Calculated properties

When RbYSe₂ (#166) is calculated with r2SCAN, the volume is 30.7 Å³ per atom.
When NaLiBa₂H₆ (#123) is calculated with r2SCAN, the volume is 13.9 Å³ per atom.